Q: What does r2SCAN meta-GGA give for HfSi2 in Cmcm (C49 structure, axes c < a < b, in shear on (100) along [001], other stresses relaxed)?
A: The stiffness of the softest long-wavelength acoustic wave (at 7% shear strain) is 67.2 GPa and the stiffness of the softest long-wavelength acoustic wave (at 10.5% shear strain) is 57.6 GPa.

Task: estimate the r2SCAN meta-GGA result for BAs in F-43m (under a constant hydrostatic tension of 2 GPa, in tension along [111], other stresses relaxed, stress and strain counted from the hydrostatic state).
Answer: stiffness of the softest long-wavelength acoustic wave (at 12.5% tensile strain) 51.0 GPa